Al$_4$Te$_4$BrClI$_2$ (space group P1) by r2SCAN+D3(BJ) -> electron effective mass m* 0.36 m_0
In4As3PS8Se8 (space group C2) by r²SCAN -> electron effective mass m* 0.83 m_0
Ca$_4$H$_6$BrCl (space group C2/m) by r²SCAN (remark: doubtful) -> electron effective mass m* 0.60 m_0
SrCaSn (space group F-43m) by WC -> electron effective mass m* 0.44 m_0
Pb$_5$SSe$_4$ (space group I4/m) by N12 -> electron effective mass m* 0.14 m_0
IrPTe (space group P213) by GGA-PBEsol -> electron effective mass m* 0.57 m_0
half-Heusler ZrNiGe (space group F-43m) by rVV10 -> electron effective mass m* 0.67 m_0
GaAl4P2Sb2As (space group C2) by r²SCAN -> electron effective mass m* 0.25 m_0
CsLiCu$_2$Br$_4$ (space group I222) by LDA -> electron effective mass m* 0.50 m_0
Cd$_8$ZrTi$_3$O$_{16}$ (space group P2) by r²SCAN -> electron effective mass m* 0.41 m_0
GeBiTe$_3$ (space group P-31m), two-dimensional crystal, layer count 4 by r2SCAN+D3(BJ)-ATM (remark: doubtful) -> electron effective mass m* 0.11 m_0
InGaAl₄As₆ (space group Cm) by GGA-PBEsol -> electron effective mass m* 0.08 m_0
Cs₃RbLi₄Si₂O₈ (space group P1) by r²SCAN -> electron effective mass m* 0.49 m_0
Cs$_2$LiAgTiTe$_4$ (space group P2) by GGA-PBEsol -> electron effective mass m* 1.38 m_0
ThTlAuS$_3$ (space group Cmcm) by WC -> electron effective mass m* 0.49 m_0
HgSe (mercury(II) selenide) (space group Pnma) by HSE06+D3 -> electron effective mass m* 0.16 m_0; vs lab value: HgSe (zinc blende, F-43m): electron mass 0.03 m_e